r²SCAN+rVV10 predicts that orthorhombic TlGeS2 (Pnma, No. 62) has a Tl phonon band center of 41 1/cm, a Ge phonon band center of 181 1/cm and a S phonon band center of 221 1/cm. r²SCAN+U gives orthorhombic MoLa3O7 (P212121, No. 19) a volume per atom of 14.9 Å³ per atom. r²SCAN+rVV10 gives BSe (R-3m) a formation energy from the elements of -0.23 eV per atom. HSE06+SOC gives orthorhombic Cu2BaP4 (Fddd, No. 70) an intrinsic S_aa(300 K) of 19 uV/K, an intrinsic S_aa(600 K) of 23 uV/K, an intrinsic S_aa(900 K) of 19 uV/K, a Seebeck coefficient S_b of the undoped material at 300 K of -22 uV/K, a Seebeck coefficient S_b of the undoped material at 600 K of -29 uV/K and a Seebeck coefficient S_b of the undoped material at 900 K of -20 uV/K.